DFT results

Compound & Symmetry & Method & Result \\
\hline
monoclinic Mn4NCl5 & C2 & r²SCAN+U & maximum magnetic moment on an individual atom 3.97 Bohr magnetons; μ_0M_s 0.00 T; ferromagnetic stabilization energy relative to the lowest competing magnetic order -101.7 meV per magnetic atom \\
KPbO(BO3) & P21/m & r²SCAN & density 5.21 g/cm3; energy above the convex hull of competing phases 11 meV/atom; atomization energy per atom 4.85 eV per atom \\